Computed values

With DFT-PBE, we obtain for MgZnTe₂ in P3m1 (remark: doubtful: it includes the strain energy of another functional's geometry) an E_f of -0.7 eV per atom.
Calculations on ScCdInO4 in R3m with DFT-PBEsol yield an E_f of -2.1 eV per atom.